## Ru₃Ir₂Co₅ (P3m1), iron dopant on a cobalt site (FeCo) (site 1 of 5), 20% Fe
PBEsol+DMFT results
maximum long-time d-shell magnetic moment in the paramagnetic phase: 1.742 Bohr magnetons
maximum short-time (τ = 0) d-shell moment: 2.383 Bohr magnetons

## BaAg₃Te₃ (R3̄), neutral barium vacancy (VBa), 28-atom cell, from the pure elements
vdW-DF2 results
remark: doubtful: it includes the strain energy of another functional's geometry
ΔE_f: 4.4 eV

## PtPdNi₃ (C2/m), cobalt dopant on a palladium site (CoPd), 1 in 6
DFT-PBEsol results
energy of substitution: 0.1 eV

## NbPtGe(112̄0) slab (P6̄m2), 8.6 Å film
SevenNet-l3i5 (machine-learned potential) results
surface energy: 1.1 J m⁻²

## Pb₄SSeTe₂ (R3̄m), neutral lead vacancy (VPb) (next to 3 Se and 3 Te), 32-atom cell
DFT-HSE06 results
theoretical largest E_g near the Fermi energy: 0.917 eV
theoretical electronic gap between occupied and empty levels: 0.000 eV

## half-Heusler HfRhAs(110) slab, 12.7 Å film
DFT-HSE06 results
ionization potential (IP): 4.0 eV

## HfPtSe2Te2 (Cm), sheet, 1 layer
BEEF-vdW results
formation energy from the elements: -0.6 eV/atom

## CoPt₇ (Fm3̄m)
WC results
net magnetization: 0.5 Bohr magnetons per atom